At the DFT (PBEsol) level, the Σ7 (321)[-111] symmetric tilt grain boundary in CsCl-type RuAl (remark: not checked against measurements) shows a grain boundary energy of 1.514 J/m².
At the DFT (r2SCAN) level, P42/nmc-phase Hf0.5Zr0.5O2 with 6.25% Gd and 3.12% Ce cation substitution, compensated by vacancies on 1.56% of the O sites (stress-free, one quasi-random Zr15Hf14Gd2CeO63 cell) (remark: not checked against measurements; the tetragonal cell is distorted, and is tetragonal only on average) shows a mean optical permittivity of 4.93.
According to B2GP-PLYP-D3(BJ)//ωB97X-D3(BJ), dissociative electron capture by gaseous ReF4 to give ReF3 + F⁻ (remark: not checked against measurements) has a thermochemical threshold energy at 0 K of 1.24 eV.
According to DD-r²SCAN + one-dimensional multiphonon theory with HSE06 coupling, As on N's site in β-Si3N4 (space group P63/m) (on the N site with 3 Si neighbours at a mean 1.74 Å, net spin 1 μB at charge -1 and 0 μB at charge -2, in a metastable form at charge -2) (remark: one charge is never the lowest (negative U); such values missed their lab check badly, and real capture can be far faster) has a direct multiphonon capture cross-section at 300 K (electron capture at charge -1) of 2.1e-17 cm².
At the RPBE//rev-vdW-DF2 level, the reaction SiCl2N(CH3)2* → N(CH3)2* + SiCl2* on Si-terminated IrSi(011) (axes b < a < c) (remark: not checked against measurements) shows a reaction energy (each species adsorbed separately) of -0.06 eV.
At the ωB97M-V/SMD//B3LYP-D4 level, the aqueous cleavage of the Si-O bond of Si(OH)3-OSi(OH)3 (a cluster model of SiO2) by water (2 further explicit waters, in pure water, associative path) (remark: this method missed its lab check) shows a Gibbs energy of the reactant complex relative to the separated reactants (25 °C) of 0.8 kJ/mol, a Gibbs energy of the first intermediate relative to the separated reactants (adduct, 25 °C) of 56.7 kJ/mol, a Gibbs energy of the second intermediate relative to the separated reactants (adduct, 25 °C) of 88.4 kJ/mol, a Gibbs energy of the third transition state relative to the separated reactants (Si-O breaks and H transfer, 25 °C) of 88.5 kJ/mol and a Gibbs energy of the product complex relative to the separated reactants (25 °C) of 20.4 kJ/mol.
At the LAK on r²SCAN geometries level, an O vacancy (charge +1; the missing O was bonded to 1 In, 1 Ga and 1 Zn; nearest metals Ga at 1.6 Å, Zn at 2.4 Å, In at 3.3 Å, Zn at 3.3 Å and Zn at 3.4 Å) in low-density amorphous structure of InGaZnO4 at 5.24 grams per cubic centimetre (remark: not checked against measurements; a learned potential made the glass; this form is never the stable one in HSE06) shows a standard deviation of the whole ESR pattern from In, Ga and H hyperfine splittings of 103.8 mT, a standard deviation of the whole ESR pattern from In, Ga and H hyperfine splittings (without the nucleus that adds most) of 8.1 mT and a participation ratio of the spin (as a share of a cell of about 170 atoms) of 0.030.
According to rev-vdW-DF2, an adlayer of NO on Si-terminated ZrSi2(021) (axes c < a < b) (0.92 nm² cell) (remark: not checked against measurements; the surface itself rearranges; at best metastable in rev-vdW-DF2; lies above a mixture of thinner and denser layers in rev-vdW-DF2) has a mean adsorption energy per adsorbate (negative if bound) (4.4 per nm²) of -2.52 eV and a mean adsorption energy per adsorbate (negative if bound) (6.6 per nm²) of -2.42 eV.
According to hybrid DFT (HSE06), diffusion of interstitial Ti in CuAu-I ordered In0.5Ga0.5As (an ordered alloy, path: the lowest for long-range travel within one plane, charge +2) (remark: a rival form or path lies close; not checked against measurements) has a migration volume (positive if pressure raises the barrier) of 11.6 Å³, a slope of the migration barrier with tensile biaxial strain in the (001) plane of -35 meV/%, a slope of the migration barrier with tensile strain under uniaxial stress along [100] of the tetragonal cell (minimum over orientations) of -18 meV/% and a slope of the migration barrier with tensile strain under uniaxial stress along [100] of the tetragonal cell (maximum over orientations) of -16 meV/%.
According to PBEsol on r²SCAN geometries, the point defect Ge_i in NTi2 (space group P42/mnm) (remark: not checked against measurements; a lower, disordered structure isn't counted; it pushes an atom of N off its site) has a solution energy (against bulk Ge) of 3.35 eV.
At the HISS level, the point defect Pt_Hf in ordered Hf0.5Zr0.5O2 (space group Pc) (net spin 1 μB at charge -1 and 0 μB at charge -2, in a metastable form at charge -1) (remark: the host also self-traps holes; such values missed their lab check) shows a vertical emission energy if radiative (hole capture at charge -2) of 1.47 eV and a vertical photoionization energy (hole release from charge -1) of 4.02 eV.
At the ωB97M-V//ωB97X-D3(BJ) level, the gas-phase dissociation InMe(dmae) → In(dmae) + CH3 (dmae: 2-dimethylaminoethoxo) (remark: not checked against measurements) shows a bond dissociation energy at 0 K of 0.81 eV.
According to r²SCAN+rVV10, the reaction N-H* + Si2H6 → N-SiH2(SiH3)* + H2 on a-Si2N2O with NH2, OH and NH surface densities of 1.7, 3.4 and 3.4 nm⁻² (1.18 nm² cell) (remark: one patch of a glass that a learned potential made; the slab has a lower form) has a Bader charge of the reacting N atom at the transition state of -1.72 e and a Bader charge of the reacting Si atom at the transition state of 1.63 e.
According to DFT (LDA), antipolar orthorhombic Pbca HfO2 with a barium cation fraction of 3.12% and a compensating oxygen-vacancy concentration of 1.56% of O sites (clamped to the polar phase's (111) plane at +3% biaxial strain, in its own lowest orientation, one quasi-random Hf31BaO63 cell) (remark: not checked against measurements) has a shortest edge of the pseudocubic cell of 5.042 Å, a middle edge of the pseudocubic cell of 5.086 Å and a longest edge of the pseudocubic cell of 5.262 Å.
According to HISS, Si_C near the 4H-SiC(11-20)/SiO2 interface (2.0 Å into the 4H-SiC from interface 2, at a site bonded to 4 Si) (remark: one site in one model; the same calculation in HSE06 missed its lab check) has an effective correlation energy U (charge 0) of 2.89 eV.
According to B2GP-PLYP-D3(BJ)//ωB97X-D3(BJ), dissociative electron attachment to gas-phase InCl2(NC4H8) yielding InCl(NC4H8)⁻ + Cl (ligand: pyrrolidino) (remark: not checked against measurements) has a thermochemical threshold energy at 0 K of 1.09 eV.
According to hybrid DFT (HSE06), interstitial H near the interface of Si3N4 on Si(001) (8.5 Å into the Si from interface 1, bonded to 2 Si at charge +1, bonded to 1 Si at charge -1) (remark: one site in one model; a metastable level; this method missed its lab check) has a vertical level above valence band of Si (charge 0 to +1) of 0.86 eV, a relaxation energy after the vertical transition (charge 0 to +1) of 0.10 eV and a mass-weighted displacement ΔQ between the charge states (+1/0) of 1.0 amu^½ Å.
At the DFT (PBEsol) level, the surface step with line direction [1-10] on the (110) plane of W (space group Im-3m) (unreconstructed, one layer high, from the vicinal (5 5 -2) surface with terraces 7.9 Å wide) shows a lowering of the step energy by relaxation (per period) of 448 meV, a number of missing neighbours per period (within 3.28 Å, beyond the terraces') of 4, a step period of 4.46 Å and a step height of 2.23 Å.
According to RPBE//rev-vdW-DF2, CHCHCHCHCH* → CHCHCH* + C2H2* on Si-terminated RhSi(011) (MnP type, lattice parameters b < a < c) (remark: not checked against measurements) has a reaction energy (each species adsorbed separately) of -0.36 eV.
At the HSE06 on r²SCAN+rVV10 geometries level, a free-standing (100) film of 3 cation layers cut from body-centred tetragonal (P42/mnm) ZnO (indexed on a 5.5 × 5.5 × 3.3 Å cell, bare) (remark: not checked against measurements; the k-mesh can miss a band edge) shows an ionisation energy (mean of both faces) of 6.54 eV, an electron affinity (mean of both faces) of 3.73 eV and a calculated band gap (counting any surface states) of 2.81 eV.
At the rev-vdW-DF2 level, the dissociation of SiH4* into SiH3* and H* on the Si-terminated TiSi(210) surface (lattice parameters b < c < a) (remark: not checked against measurements) shows a reaction energy (each species adsorbed separately) of -0.07 eV.
According to DFT (r2SCAN), cleavage along the (111) plane of CNb (space group Fm-3m) (cut between atomic planes 1.29 Å apart, with C outermost on one side and Nb on the other) (remark: not checked against measurements) has a relaxed work of separation (both faces together, in the 1×1 cell) of 8.43 J/m², a rigid work of separation (both faces together, unrelaxed) of 9.89 J/m², a peak traction (in rigid separation) of 65.5 GPa, an opening at the peak traction of 0.68 Å and a rigid work of separation per broken bond of 1.79 eV.
According to scalar-relativistic r²SCAN, a free pair of neutral boron and iodine atoms (lowest electronic state found, positive if the I end is positive) has a dipole moment (1.1 Å apart) of 4.31 D, a dipole moment (1.2 Å apart) of 4.92 D, a dipole moment (1.3 Å apart) of 5.14 D, a dipole moment (1.4 Å apart) of 5.13 D, a dipole moment (1.5 Å apart) of 4.93 D and a dipole moment (1.6 Å apart) of 4.59 D.
At the HSE06 on r²SCAN geometries level, a Ga atom (bonded to 5 O; 2.76 Å from the defect) at interstitial H (charge +1; as a hydroxyl; nearest metals Ga at 2.4 Å, In at 2.7 Å, Ga at 2.8 Å, In at 2.8 Å and In at 2.8 Å) in amorphous indium gallium zinc oxide with an atomic ratio of In:Ga:Zn = 4:2:3 (remark: such values missed their lab check; a learned potential made the glass) shows a quadrupole coupling C_Q of ⁷¹Ga of -22.0 MHz.